rhombohedral ordered Cs0.5Rb0.5I [R-3m]
functional: revPBE
remark: doubtful: it includes the strain energy of another functional's geometry
formation energy: -1.83 eV/atom

BiSbSeTe2 [P21/m]
functional: MACE-MPA-0+D3(BJ) (machine-learned potential)
formation energy: -0.27 eV/atom